Computed values

P42/nmc-phase ZrO2 with 3.12% La and 3.12% Ga cation substitution, compensated by vacancies on 1.56% of the O sites, stress-free, Zr30LaGaO63 SQS supercell, one configuration | r2SCAN+rVV10 | effective coordination number (ECN) of O 3.3 | mean bond length of oxygen atoms 2.145 Å
HfO2 (polar orthorhombic, No. 29) doped with Y and Ta on 12.5% and 12.5% of the cation sites respectively, stress-free, Hf24Y4Ta4O64 SQS supercell, one configuration | r2SCAN+rVV10 | effective coordination number (ECN) of O 3.3 | mean bond length of oxygen atoms 2.126 Å
B1-phase Zn0.67Mg0.33O with Ga occupying 12.5% of the cation sites and 6.25% of the cation sites vacant for charge compensation, stress-free, Zn23Mg16Ga6O48 SQS supercell, one configuration | r2SCAN+rVV10 | effective coordination number (ECN) of O 5.4 | mean bond length of oxygen atoms 2.083 Å
Ti-substituted Pca2₁ Hf0.5Zr0.5O2, 6.25% of cation sites, (001) thin film under -2% biaxial strain, one quasirandom Hf15Zr15Ti2O64 supercell | r2SCAN+rVV10 | effective coordination number (ECN) of O 3.4 | mean bond length of oxygen atoms 2.111 Å